With r²SCAN, we obtain for Ba2Pd6AgSb in No. 12 a DOS(EF) of 0.36 per eV per atom.
Calculations on K4OsO4 in C2/m with r²SCAN yield a formation enthalpy of -1.5 eV atom⁻¹.
Calculations on β-aluminum telluride in No. 14 with r2SCAN+rVV10 shifted to the HSE06 gap yield a computed E_onset − Eg of 0.33 eV, a lowest photon energy with direct absorption coefficient α_dir ≥ 10 μm⁻¹ of 3.04 eV, a direct optical absorption coefficient α at λ = 589 nm of 0.00 per μm and a theoretical maximum power conversion efficiency of a 0.5 μm thick solar cell from direct absorption of 7.3 %.
With r²SCAN, we obtain for Pt2CuGa3 in No. 167 a formation enthalpy of -0.5 eV atom⁻¹.